When electrons in Bi₄GeS₇ in Cm is calculated with r²SCAN + SOC (remark: The undoped crystal's own electrons and holes change the coefficient by 10 μV/K or more up to 10¹⁹ per cm³ at 600 K and up to 10¹⁹ at 900 K, and the second set's often at heavier doping and lower temperature too. Those values hang on the gap, and on giving electrons and holes the same relaxation time. r2SCAN usually makes a gap too narrow. HSE06 gives these bands a gap of 0.56 eV), the thermoelectric power (TEP) at 300 K with doping of 1e+18 per cubic centimetre is -334 uV/K, the thermoelectric power (TEP) at 300 K with doping of 1e+19 per cubic centimetre is -155 uV/K and the thermoelectric power (TEP) at 300 K with doping of 1e+20 per cubic centimetre is -48 uV/K.
When holes in HgMgO₂ in C2/c is calculated with r²SCAN + SOC, the thermoelectric power (TEP) at 300 K with doping of 1e+18 per cubic centimetre is 627 uV/K, the thermoelectric power (TEP) at 300 K with doping of 1e+19 per cubic centimetre is 429 uV/K, the thermoelectric power (TEP) at 300 K with doping of 1e+20 per cubic centimetre is 235 uV/K and the thermoelectric power (TEP) at 300 K with doping of 1e+21 per cubic centimetre is 82 uV/K.
We ran r²SCAN + SOC on holes in Cu2HgGeSeS3 in Cm (remark: The undoped crystal's own electrons and holes change the coefficient by 10 μV/K or more up to 10¹⁸ per cm³ at 300 K, up to 10¹⁹ at 600 K and up to 10²⁰ at 900 K, and the second set's often at heavier doping and lower temperature too. Those values, of which some even have their sign reversed, hang on the gap, and on giving electrons and holes the same relaxation time. r2SCAN usually makes a gap too narrow. HSE06 gives these bands a gap of 0.95 eV) and found that its thermoelectric power (TEP) at 300 K with doping of 1e+18 per cubic centimetre is 515 uV/K, its thermoelectric power (TEP) at 300 K with doping of 1e+19 per cubic centimetre is 369 uV/K, its thermoelectric power (TEP) at 300 K with doping of 1e+20 per cubic centimetre is 198 uV/K and its thermoelectric power (TEP) at 300 K with doping of 1e+21 per cubic centimetre is 71 uV/K.
When holes in Ag2Zn3F8 in C2/m is calculated with HSE06 + SOC (remark: The holes are so heavy that they may hop rather than move in bands, which the calculation assumes), the thermoelectric power (TEP) at 300 K with doping of 1e+18 per cubic centimetre is 778 uV/K, the thermoelectric power (TEP) at 300 K with doping of 1e+19 per cubic centimetre is 580 uV/K, the thermoelectric power (TEP) at 300 K with doping of 1e+20 per cubic centimetre is 382 uV/K and the thermoelectric power (TEP) at 300 K with doping of 1e+21 per cubic centimetre is 183 uV/K.